DFT results

Formula & Case & Functional & Remark & C_Q (e²qQ/h) of ¹⁷O [MHz] \\
\hline
amorphous InGaZnO₄ with a low mass density of 5.24 g cm⁻³ & O atom (bonded to 1 In, 1 Ga and 2 Zn; 2.98 Å from the defect) at an O vacancy holding one H (charge +1; as H on metal; the missing O was bonded to 1 In, 1 Ga and 1 Zn; nearest metals Zn at 1.9 Å, In at 2.2 Å, Zn at 2.7 Å, Ga at 2.9 Å and In at 3.2 Å) & HSE06 on r2SCAN geometries & such values missed their lab check; a learned potential made the glass & -1.91 \\
amorphous indium gallium zinc oxide with an atomic ratio of In:Ga:Zn = 10:1:1 & O atom (bonded to 4 In at 2.16 to 2.23 Å) (the higher in coupling of 2 such), defect-free, quenched sample 2 & r2SCAN with semicore states & such values missed their lab check; a learned potential made the glass & 1.61 \\